r2SCAN+SOC predicts that In substituting for Ga in Sc2ZnGa [P4/mmm] (1 in 8) (remark: doubtful: it includes the strain energy of another functional's geometry) has a substitution energy E_sub of 0.41 eV.